First-principles data

crystal & symmetry & system & method & IP [eV] & measured \\
\hline
type-II clathrate germanium & - & (100) slab, top layer 2 Ge, then 4 Ge, from the bulk band edges & r2SCAN & 5.50 & Ge (phase not stated): ionisation energy = 4.8 eV (photothreshold) \\
Sc-Rh-Zn compound ScRhZn4 & F-43m & (110) slab, top layer 2 Zn, then ScRhZn2, from the bulk band edges & r2SCAN & 3.77 & - \\
Ruddlesden-Popper Sr3Fe2O6 & I4/mmm & (001) slab, top layer O, then Sr, from the bulk band edges & HSE06 & 4.89 & - \\
LiGaSiO4 & Pna2_1 & (110) slab, top layer Li, then O and LiO, from the bulk band edges & r2SCAN & 7.80 & - \\
wolframite nickel tungsten oxide & - & (010) slab, top layer 2 O, then Ni, from the bulk band edges & r²SCAN+U & 6.94 & - \\
rhombohedral barium bismuth oxide & - & (0001) slab, top layer half a layer of Bi, then BaO3, from the bulk band edges & HSE06 & 3.94 & - \\
pseudowollastonite-type strontium metagermanate & - & (10-1) slab, top layer O, then Sr, from the bulk band edges & r2SCAN & 7.28 & - \\
magnesium zinc oxide (Mg3ZnO4) & Cmmm & (010) slab, top layer Mg2O2, then MgZnO2, from the bulk band edges & r2SCAN & 5.17 & - \\